Computed values

Zn$_{0.875}$Ru$_{0.125}$O in P6$_3$mc, configurationally random alloy by r2SCAN → mean absolute spin magnetic moment within Ru atomic spheres 1.81 μB
Gd2.667Y0.333GaO6 in Cmc21, random alloy by r2SCAN → mean absolute spin magnetic moment within Gd atomic spheres 6.84 μB
Al0.933Co0.067P in F-43m, random alloy by r2SCAN → mean absolute spin magnetic moment within Co atomic spheres 1.71 μB